Calculated properties

cobalt metal (Fm3̄m, #225) by LDA => magnetization M 1.7 Bohr magnetons per atom [expt.: saturation moment per atom 1.7 μB (fcc, approximate value)]
BaMnSb₂ (I4/mmm, #139), under 2 GPa by PBEsol => magnetization M 0.0 Bohr magnetons per atom
Ni4ZnO5 (C2/m) by r2SCAN => magnetization M 0.0 Bohr magnetons per atom
AgCrSSe (R3m, #160), [0001] axis strained uniaxially by +1% by LDA+U => magnetization M 0.8 Bohr magnetons per atom
pyrophanite (MnTiO3) (R-3) by WC (remark: not the ground state) => magnetization M 1.0 Bohr magnetons per atom
Mn₅CuSe₆ (R3̄, #148) by rSCAN (remark: not the ground state) => magnetization M 2.0 Bohr magnetons per atom
NiN₆H₁₂O₄ (C2/m, #12), [010] axis strained uniaxially by +2.4% by rev-vdW-DF2 => magnetization M 0.1 Bohr magnetons per atom
manganous bromide (C2/m, #12), under 1 GPa by vdW-DF-C09 => magnetization M 0.0 Bohr magnetons per atom
CoNiTi₂O₆ (R3, #146) by r2SCAN (remark: not the ground state) => magnetization M 0.5 Bohr magnetons per atom
PdNi (R-3m), +1% biaxial strain in the (0001) plane by WC => magnetization M 0.5 Bohr magnetons per atom
Rb3FeF5 (P4/mbm) by PBE+U => magnetization M 0.4 Bohr magnetons per atom
Fe₃ZnMn₄O₁₂ (R3̄, #148) by r2SCAN => magnetization M 1.5 Bohr magnetons per atom
VSn₂S₆ (P3̄m1, #164), under 2 GPa by LDA => magnetization M 0.1 Bohr magnetons per atom
GeCrTe₃, two-dimensional structure by TPSS => magnetization M 0.6 Bohr magnetons per atom
NiAs-type chromium monoantimonide, under 5 GPa by r2SCAN => magnetization M 1.5 Bohr magnetons per atom
Gd₂Zn₂O₅ (C2/c, #15) by PBE+U => magnetization M 1.6 Bohr magnetons per atom